DFT results

Within r²SCAN, an O vacancy holding one H in amorphous InGaZnO4 (Fermi level at the conduction band minimum, against ½O2 and ½H2) (remark: a learned potential made the glass; not checked against measurements) is found to have a site-to-site standard deviation of the formation energy in charge state +1 of 0.33 eV.